Calculated properties

Task: estimate the GGA-PBEsol result for Li4SnS4 (space group I222).
Answer: density 2.53 g/cm³
Experiment gives Li4SnS4 (orthorhombic, Pnma) a density of 2.6 g/cm³ (100 K, X-ray density).

Task: estimate the r²SCAN result for tetragonal LaOF.
Answer: calculated least direct gap 5.04 eV

Q: What does r²SCAN give for Bi2U2Ta2O13 (space group P1)?
A: The density is 10.25 g/cm³, the energy above competing phases is 118 meV/atom and the cohesive energy is 6.31 eV/atom.

Task: estimate the r²SCAN result for Rh$_6$IrB$_3$ (space group Cmc2$_1$, no. 36).
Answer: density 11.99 g/cm³, energy above competing phases 43 meV/atom and states at Fermi level 0.96 per eV per atom

Q: What does GGA-PBE give for GdAu$_3$ (space group Fm-3m, no. 225)?
A: The largest atomic moment is 6.93 μB, the magnetisation is 0.98 T, the size of the spin polarisation at Fermi level is 1 % and the lead of parallel spins over the best other order is 1 meV per magnetic atom.

Task: estimate the r2SCAN+rVV10 result for KNa$_4$BiO$_5$ (space group C2/m, no. 12).
Answer: calculated band gap 1.3 eV

Q: What does r2SCAN+U give for Na$_3$FeO$_4$ (space group C2/c, no. 15)?
A: The density is 3.60 g/cm³.

Q: What does r²SCAN give for Fe9Ge3O16 (space group R3m)?
A: The formation energy is -1.6 eV/atom.

Q: What does r²SCAN give for BeTe (space group P-3m1, no. 164)?
A: The volume is 25 Å³/atom.

Task: estimate the rev-vdW-DF2 result for CuBr$_3$ (space group P-1, no. 2).
Answer: formation energy -0.2 eV/atom

Task: estimate the GGA-PBE result for K2NiF4-type Ba$_2$ZrO$_4$.
Answer: magnetic moment 0.0 μB/atom

Task: estimate the r2SCAN+U result for wolframite-type MnReO$_4$.
Answer: largest atomic moment 4.15 μB and size of the spin polarisation at Fermi level 100 %

Q: What does r²SCAN give for alpha-ScO(OH) (space group Pnma)?
A: The electronic permittivity by r2SCAN is 3.67.

Q: What does LAK give for SrBe$_2$P$_2$ (space group I4/mmm, no. 139)?
A: The magnetic moment is 0.0 μB/atom.

Task: estimate the r²SCAN result for PtIn$_2$Te$_4$ (space group I4/m, no. 87).
Answer: magnetic moment 0.0 μB/atom

Task: estimate the r2SCAN+rVV10 result for MgS (space group F-43m).
Answer: magnetic moment 0.0 μB/atom